formula; symmetry; theory; excess enthalpy over a mechanical mixture of P21/m GeSn2N4 and P21/m HfSn2N4 [meV atom⁻¹]
GeHfN8Sn4; Pm; DFT (PBEsol); 26.25